r²SCAN run on Y2SiTe in P4/mmm, tetragonal finished: density of electronic states g(E) within roughly 0.2 eV on either side of the Fermi level = 0.222 states/eV per atom, Fermi velocity averaged over the Fermi surface = 5.114 10⁵ m/s
r²SCAN run on Co3Pt3Ni2 in Fmmm, orthorhombic finished: enthalpy of formation = -0.12 eV/atom
PBEsol run on K2HfCl2I4 in C2/m, +1.2% uniaxial strain along [001] finished: atomic volume = 36.0 Å^3/atom
MACE-MPA-0 (machine-learned potential) run on Na2CdGeS4 in I-4, tetragonal finished: elastic tensor component C44 = 16.13 GPa, Poisson's ratio ν_H in the Hill approximation = 0.366, aggregate compressional wave velocity V_P = 3.691 km s⁻¹, speed of sound (shear waves, polycrystal) = 1.697 km s⁻¹, Debye temperature from elastic constants = 192.9 K
SevenNet-0 (machine-learned potential) run on Mg2NiCu3 in R-3m, rhombohedral finished: modulus of rigidity (Hill average) = 37.03 GPa, Young's modulus (Voigt–Reuss–Hill average) = 99.35 GPa, elastic tensor component C11 = 152.4 GPa, elastic tensor component C12 = 80.47 GPa, elastic tensor component C13 = 72.71 GPa, elastic tensor component C33 = 186.8 GPa
PBEsol run on TaSi3C4 in P3m1, trigonal finished: computed band gap E_g = 0.00 eV
PET-MAD-S 1.6 (machine-learned potential) run on Sn3Ge2Si in Imm2 finished: Debye temperature from elastic constants = 260.1 K
optB88-vdW run on WRh2 in Cmcm finished: enthalpy of formation = -0.25 eV/atom